Computed values

monoclinic ScC₂O₄Br₃ in No. 12 was studied in r2SCAN+rVV10, where its ΔHf equals -1.54 eV per atom.